First-principles data

Within r2SCAN, the point defect Zn(C) in hexagonal V2AlC [P6_3/mmc] is found to have a μ(Zn) of 0 μB, an Ω_rel of 14.1 Å3, a shortest Zn-V interatomic distance of 2.25 Å and a shortest Zn-C interatomic distance of 2.90 Å.